First-principles data

Within DFT-LDA, the aluminum niobate(010) surface (space group #30) (9.2 Å thick film) (remark: doubtful: it includes the strain energy of another functional's geometry) is found to have a surface formation energy of 2.27 J/m2.

lithium metavanadate (space group #15) was studied in DFT (PBEsol), where its E_form equals -2.41 eV/atom.

In₃GaTe₂Se₂ (space group #8) was studied in PBE+D3(BJ), where its avg. interlayer spacing equals 8.475 Å.

Within DFT (PBEsol), Ge₄BiSb₃Se₁₀ (space group #6) is found to have an E_form of -0.22 eV/atom.

Within DFT (PBEsol), ordered Si₀.₅Sn₀.₂₅Ge₀.₂₅ (space group #8) is found to have a crystal density of 4.302 g/cm3, a ⟨dNN⟩ of 2.444 Å, a unit cell dimension a of 7.030 Å, a lattice constant b of 12.18 Å, a length of lattice vector c of 6.696 Å and a β (conventional cell) of 90.01 °.

Within DFT (r2SCAN), Cd3BeS2Se2 (space group Cmm2) is found to have a unit cell dimension a of 8.067 Å, a lattice constant b of 8.201 Å and a length of lattice vector c of 5.742 Å.

Within DFT (PBE), In(Si) in willemite-II silicon nitride (site fraction 1/12) (remark: doubtful) is found to have a net spin magnetisation per cell of 0.006 μ_B and a maximum atom-resolved spin moment of 0.000 μ_B.

A thin film exposing the (001) face of magnesium oxide (~8 Å thick) was studied in HSE06@PBE, where its valence band maximum below the vacuum level equals 6.48 eV.

VCr₅Si₂ (space group #115) was studied in SevenNet-0 (machine-learned potential), where its atomic volume equals 11.7 Å^3/atom.

Within DFT (PBEsol), PtCu₂ (space group #139) is found to have an atomic volume of 12.6 Å^3/atom.

Within GFN1-xTB (tight binding), Sb(Nb) (next to 3 S and 3 Se) in Nb₂Mo₂SSe₇ (space group #156) (with 16.7% antimony) (remark: doubtful: it relaxed to a cell whose proportions differ from the given one's by over 8%) is found to have a mean density of states in a window of roughly ±0.4 eV centred on EF of 0.451 states/eV per atom.

Within EAM (force field), TiFeCo2 (space group Fm-3m) is found to have a Debye temperature from elastic constants of 394.3 K.